α-Al2O3, copper–lanthanum defect pair (Cu_i–La_Al), charge +3, spin 1, about C1 symmetry, nucleus: O with 1 Cu at 1.87 Å, 3 Al at 1.89 to 2.11 Å and 1 La at 2.53 Å, 1.87 Å from the atom with the most spin; HSE06 hybrid DFT; principal ¹⁷O hyperfine value (smallest in size) -1.07 MHz; principal ¹⁷O hyperfine value (middle in size) -1.17 MHz; principal ¹⁷O hyperfine value (largest in size) -53.7 MHz; core-polarization part of the isotropic ¹⁷O hyperfine coupling 14.0 MHz
o-HfO2 (Pca21), silicon–silicon defect pair (Si_Hf–Si_Hf), charge +1, spin 1/2, about C1 symmetry, nucleus: O with 1 Si at 1.65 Å and 2 Hf at 2.17 to 2.31 Å, 2.53 Å from the atom with the most spin; HSE06 hybrid DFT (remark: a lower, rearranged state exists; the electron may be partly the host's own); principal ¹⁷O hyperfine value (smallest in size) -6.06 MHz; principal ¹⁷O hyperfine value (middle in size) -6.36 MHz; principal ¹⁷O hyperfine value (largest in size) -39.9 MHz; core-polarization part of the isotropic ¹⁷O hyperfine coupling 9.10 MHz
ordered Hf0.5Zr0.5O2 (Pc), hydrogen–tantalum defect pair (H_i–Ta_Hf), polar orthorhombic phase, Hf and Zr in alternate (001) planes, charge -1, spin 1/2, about C1 symmetry, nucleus: O with 1 Ta at 2.05 Å, 2 Zr at 2.05 to 2.13 Å and 1 H at 2.28 Å, 2.05 Å from the atom with the most spin; HSE06 hybrid DFT; principal ¹⁷O hyperfine value (smallest in size) 3.65 MHz; principal ¹⁷O hyperfine value (middle in size) 4.65 MHz; principal ¹⁷O hyperfine value (largest in size) -12.8 MHz; core-polarization part of the isotropic ¹⁷O hyperfine coupling 2.92 MHz
monoclinic Ga2O3, indium–iron defect pair (In_Ga–Fe_Ga), charge +1, spin 2, on the Ga site with 6 O at a mean 2.00 Å and the Ga site with 6 O at a mean 2.00 Å, about C1 symmetry, nucleus: O with 3 Ga at 1.86 to 2.07 Å and 1 Fe at 2.10 Å, 2.1 Å from the atom with the most spin; HSE06 hybrid DFT (remark: the ground state is unsure); principal ¹⁷O hyperfine value (smallest in size) -8.47 MHz; principal ¹⁷O hyperfine value (middle in size) -8.72 MHz; principal ¹⁷O hyperfine value (largest in size) -22.2 MHz; core-polarization part of the isotropic ¹⁷O hyperfine coupling 3.42 MHz
monoclinic ZrO2 (P21/c), lead-for-zirconium substitution (Pb_Zr), charge +1, spin 1/2, about C1 symmetry, nucleus: O with 1 Pb at 2.09 Å and 2 Zr at 2.09 to 2.14 Å, 2.73 Å from the atom with the most spin; HSE06 hybrid DFT; principal ¹⁷O hyperfine value (smallest in size) 1.66 MHz; principal ¹⁷O hyperfine value (middle in size) 1.81 MHz; principal ¹⁷O hyperfine value (largest in size) -12.2 MHz; core-polarization part of the isotropic ¹⁷O hyperfine coupling 3.73 MHz
cubic MgO (Fm-3m), titanium-for-magnesium substitution (Ti_Mg), charge 0, spin 1, about C2h symmetry, nucleus: O with 5 Mg at 2.03 to 2.10 Å and 1 Ti at 2.19 Å, 2.19 Å from the atom with the most spin, mean of 2 alike; HSE06 hybrid DFT; principal ¹⁷O hyperfine value (smallest in size) -0.19 MHz; principal ¹⁷O hyperfine value (middle in size) -0.70 MHz; principal ¹⁷O hyperfine value (largest in size) 4.46 MHz; core-polarization part of the isotropic ¹⁷O hyperfine coupling 1.49 MHz
hafnon (HfSiO4), titanium–fluorine defect pair (Ti_Hf–F_O), charge -1, spin 1, about Cs symmetry, nucleus: O with 1 Si at 1.60 Å, 1 Hf at 2.17 Å and 1 Ti at 2.19 Å, 2.19 Å from the atom with the most spin, mean of 2 alike; HSE06 hybrid DFT; principal ¹⁷O hyperfine value (smallest in size) 2.38 MHz; principal ¹⁷O hyperfine value (middle in size) 3.00 MHz; principal ¹⁷O hyperfine value (largest in size) 4.00 MHz; core-polarization part of the isotropic ¹⁷O hyperfine coupling 0.06 MHz